DFT-LDA predicts that Ru has a bulk modulus of 369 GPa. As measured, Ru (P63/mmc) has a bulk modulus of 320.8 GPa (300 K).
GGA-PBEsol gives Al$_2$Os$_2$LuB (P4/mmm) a bulk modulus of 175 GPa.
GGA-PBEsol predicts that In2Ga2AlAs5 (R3m) has a bulk modulus of 63 GPa.
SevenNet-l3i5 (machine-learned potential) predicts that SrPdCd (P-6m2) has a bulk modulus of 38 GPa.
r²SCAN predicts that GaMgPt$_2$ (P4/mmm) has a bulk modulus of 160 GPa.
AM05 gives K$_5$H$_4$F (R$\bar{3}$m) a bulk modulus of 17 GPa.
MACE-MPA-0 (machine-learned potential) gives ordered AlSb$_{0.6}$As$_{0.4}$ (Cm) a bulk modulus of 60 GPa.
GGA-PBEsol predicts that SrZrGe2O7 (C2) has a bulk modulus of 114 GPa.